In<sub>2</sub>SeS (P3m1), two-dimensional structure, 3 layers by HSE06@PBE (remark: doubtful) -> EA 4.67 eV
3R-tungsten(IV) sulfide (R3m), two-dimensional structure, 1 layer by LDA -> EA 4.04 eV
KLiZnS<sub>2</sub> (I-4m2), (100) facet, 5.9 Å film by MS2 -> EA 2.93 eV
rock-salt AgCl (Fm-3m), (001) surface, 11.2 Å film by PBE -> EA 4.49 eV; vs expt.: AgCl (Fm-3m): electron affinity 3 eV
SnPtS4 (C2/m), sheet, 2 layers by PBE -> EA 5.09 eV
antifluorite dirubidium selenide, (110) facet, 23.0 Å film by PBE+D3 -> EA 1.81 eV
Ge<sub>5</sub>SSe<sub>2</sub>Te<sub>2</sub> (Cm), (010) facet, 6.0 Å film by HSE06 (remark: doubtful: the cell's symmetry or starting geometry may have kept it from a lower structure) -> EA 4.31 eV
4H-germanium (P6<sub>3</sub>/mmc), (10-10) facet, 10.4 Å film, hydrogen-capped by r2SCAN -> EA 3.49 eV
InAlN<sub>2</sub> (Pna2<sub>1</sub>), (100) facet, 5.7 Å film by PBEsol -> EA 4.17 eV
PbSi<sub>3</sub>C<sub>4</sub> (P3m1), (11-20) facet, 6.5 Å film by PBEsol -> EA 4.05 eV
WZ indium monophosphide, (11-20) facet, 8.3 Å film by r2SCAN -> EA 3.76 eV; vs expt.: InP (F-43m): electron affinity 4.4 eV (300 K)
WSSe (Cm), two-dimensional structure, 2 layers by PBE+D3(BJ) (remark: doubtful) -> EA 4.01 eV
Ga<sub>2</sub>In<sub>3</sub>As<sub>5</sub> (R3m), (11-20) facet, 6.3 Å film by HSE06+D4 -> EA 4.37 eV
In<sub>2</sub>BrI (Amm2), (010) facet, 11.6 Å film by PBEsol -> EA 3.71 eV
BSb, sheet by PBEsol -> EA 4.25 eV
LiSbSe2 (Cm), (010) surface, 5.6 Å film by LDA -> EA 4.64 eV
CdP<sub>2</sub>SnS<sub>6</sub> (R-3), two-dimensional structure, 2 layers by LDA -> EA 4.19 eV
elemental silicon-III, (110) facet, 7.1 Å film, hydrogen-capped by PBEsol -> EA 3.60 eV
YPbPS, thin film exposing the (110) face, about 12 Å thick (on the ordered crystal's own axes), with Bi for the outermost Y by HSE06 -> EA 3.59 eV
BiSbSTe2, sheet by PBE -> EA 4.42 eV
Hf<sub>2</sub>TiS<sub>6</sub> (C2/m), two-dimensional structure, 1 layer by PBE+D3(BJ) -> EA 5.56 eV
SiS2 (P42/nmc), sheet, 3 layers by HSE06@PBE -> EA 3.60 eV
Sc<sub>2</sub>TiSiO<sub>7</sub> (Cm), (010) facet, 4.3 Å film by HSE03 -> EA 1.51 eV
β-Si3N4 (P63/m), (0001) surface, 7.3 Å film by PBEsol -> EA 3.92 eV; vs expt.: Si3N4 (amorphous): electron affinity 2.1 eV